Simulation summary

| Formula | Case | Functional | Remark | Result |
|---|---|---|---|---|
| amorphous In-Ga oxide (In:Ga = 1:1) | O atom (bonded to 2 In and 1 Ga; 3.92 Å from the defect) at an O vacancy holding two H (charge +2; as one H on metal and a hydroxyl; the missing O was bonded to 3 Ga; nearest metals Ga at 1.9 Å, Ga at 2.0 Å, Ga at 2.4 Å, In at 3.3 Å and Ga at 3.3 Å) | r2SCAN | not checked against measurements; a learned potential made the glass; without the cell's charged background, about 0.2 eV higher per unit of positive charge; with the core hole its sign may differ | initial-state O 1s binding-energy shift (relative to its element's mean in the defect-free film) -0.22 eV; initial-state O 1s binding-energy shift (relative to the same atom without the defect) 0.02 eV |
| aqueous oxidation of the Si-H bond of SiH-H on an edge of a ten-atom cage cut from silicon and capped with H, as on a (100) face (a cluster model of silicon) by H2O2 with F⁻ | stepwise oxidation mechanism, with 3 additional explicit waters, etchant as a preformed complex at 1 M | PBE0-D3(BJ)/SMD//B3LYP-D4 | this method missed its lab check; the change with temperature is unreliable | log10 of the Eyring rate per bond in s⁻¹ (80 °C, 1 mol/L of preassociated etchant) -4.7 |